First-principles data

Crystal & System & Method & Remark & Center of the conduction-band Hf d level relative to the valence band edge [eV] & Bottom of the Hf d level in the conduction band, measured from the valence band maximum [eV] & Energy above the valence band edge of the top of the Hf d level in the conduction band [eV] & Hf d-level occupancy (level in the CB) [%] & Hf character of the Hf d level in the conduction band [%] \\
\hline
InGaZnO4 (R3m) with Hf on 4% of the In sites (4.9×10²⁰ cm⁻³) & crystal with Ga and Zn in separate layers, periodic array of neutral dopants, at the undoped r2SCAN lattice, site symmetry 3m, no spin-orbit coupling & LAK on r2SCAN geometries & not checked against measurements; another form is close in energy, and other methods may prefer it & 5.18 & 4.88 & 5.55 & 0.0 & 37 \\